α-quartz silicon dioxide, F(O)–Mg(Si) complex, net spin 0 μB at charge +1 and 1 μB at charge 0 | r²SCAN (remark: it has rearranged away from the named sites; the spin is unsure; one vibration describes it poorly; one charge would lose its carrier to a band; from an extrapolated curve; such values missed their lab check) | mean number of phonons emitted (Huang–Rhys factor) on relaxing in charge state +1 from the charge 0 geometry: 20